* a-HfO₂ slab with 6.7 surface OH per nm², reaction O-H* + Y(MeCp)3 → O-Y(MeCp)2* + MeCpH (Y(MeCp)3 = tris(methylcyclopentadienyl)yttrium) at a full inhibitor layer of aniline (bound by aniline + OH* → C6H6N* + H2O; 4.2 per nm²), less one molecule per cell,, 1.19 nm² cell, gas at 10 Pa: transition-state theory on optB88-vdW//r²SCAN+rVV10 (remark: not checked against measurements; a surface atom is drawn up, over an unknown barrier; an unconfirmed saddle; one patch of a glass that a learned potential made; with estimated vibrations) log10 of the rate constant of the reaction from the adsorbed state in s⁻¹ (250 °C) -9.2